compound; space group; method; remark; alloy formation enthalpy from the F-43m parent compounds MgCuSn and MgCuSb [meV per atom]
Mg4Cu4Sn3Sb; #215; GGA-PBEsol; doubtful; -10.16